Compound  Symmetry  Theory  Remark  net magnetic moment μ [μB/atom]
2H-VSe₂  -  GGA-PBEsol  -  0.3
L12 NiPt₃  #221  LDA  doubtful  0.3